Crystal  System  Theory  Remark  Result
substitutional Mn on the Ni sublattice at the NiAl(110)/N-terminated wurtzite AlN(000-1) coincidence interface  0.93 nm² of interface per solute atom, surface cell ratio 8:11, relative rotation 12.4°, residual AlN strain 3.7% / -2.7%  PBEsol  not checked against measurements; an idealized interface, with no sites tried inside the AlN  segregation energy from a substitutional site in bulk NiAl (negative if bound) (most stable site) -0.84 eV
W_Ni substitution at the CSL Σ9 (221)[1-10] symmetric tilt boundary in NiAl (CsCl structure)  Ni substitutional site, 2.7 Å off the boundary plane, 1 solute/0.74 nm²  r2SCAN  not checked against measurements  segregation energy from a substitutional site in bulk NiAl (negative if bound) 0.18 eV